Ac2FeAlO6 [Fm-3m] by r2SCAN+U, Reuss's bound at 300 K => K$_{R}$ (300 K, r2SCAN+U) 183.4 GPa